Computed values

- Si(100)-(2×1):H with one H per dimer atom, etch step (*Si)2(*SiH)Si(OH) + H2O(g) + NH3(g) → (*Si)(*SiH)Si(OH)2 + *SiH + NH3(g) (H2O breaking the Si-Si back bond, with NH3 as the proton's relay), periodic slab with a lateral area of 1.18 nm²: HSE06-D3(BJ)//r2SCAN+rVV10 (remark: r2SCAN+rVV10 missed its lab check on barriers; a higher saddle may lie on the way; the saddle covers only a later part of the step) E_act (adsorbed reactants → TS) 1.58 eV, transition-state energy relative to the separated reactants 0.54 eV
- otherwise H-covered 4H-SiC(000-1), reaction PH2* → PH* + H* (decomposition of an adsorbed fragment; the group's H moves to a surface C atom that is two bonds from its site) at two neighbouring top atoms (C-PH2 and bare C), 0.98 nm² cell: rev-vdW-DF2//r2SCAN+rVV10 (remark: r2SCAN+rVV10 missed its lab check on barriers) E_act 0.40 eV, ΔE‡_rev 1.36 eV
- amorphous SiO2 with 4.1 OH per nm², carrying the product of O-H* + Ru(EtCp)(dmpd) → O-Ru(EtCp)* + Hdmpd, reaction Ru(EtCp)* + H2 → RuH* + EtCpH, 1.45 nm² cell: optB88-vdW//r2SCAN+rVV10 (remark: not checked against measurements; one patch of a glass that a learned potential made; the precursor's own reaction is doubtful; the reference surface isn't in its lowest form; the reference surface relaxed to a lower form; the saddle may be that of another motion; the slab has a lower form) surface reaction barrier starting from the adsorbed state 1.42 eV, transition-state energy relative to the separated reactants 1.07 eV
- amorphous TiO2, reaction Ti-O + NH3 → Ti-NH2 + H-O of one molecule with one Ti-O bond, at the bond with the lowest transition state found: r2SCAN+rVV10 (remark: barely checked against measurements; a learned potential made the glass; probably about 0.2 eV too low, to judge by coupled cluster on molecules; the search is unsure in glasses with a metal; the attacked bond doesn't fully break) E_a (from the molecule's lowest state next to the bond) 1.07 eV